| compound | space group | theory | result | measured |
|---|---|---|---|---|
| Ag26HgF27 (silver mercury fluoride) | Fm-3m | HSE06 | mass per unit volume 6.90 g cm⁻³; decomposition energy (negative if stable) 13 meV atom⁻¹ | - |
| witherite (BaCO3) | Pnma | r2SCAN | mass per unit volume 4.29 g cm⁻³; decomposition energy (negative if stable) -390 meV atom⁻¹; E_coh 6.06 eV per atom | density = 4.3 g/cm³ (288 K) |
| AgSn2Te3 (silver tin telluride) | P-3m1 | r2SCAN+rVV10 | mass per unit volume 7.04 g cm⁻³; decomposition energy (negative if stable) 10 meV atom⁻¹; E_coh 3.16 eV per atom; density of states at the Fermi energy 0.39 per eV per atom | - |
| BiSbTe3 | R3m | vdW-DF-cx | mass per unit volume 7.21 g cm⁻³; decomposition energy (negative if stable) -1 meV atom⁻¹ | - |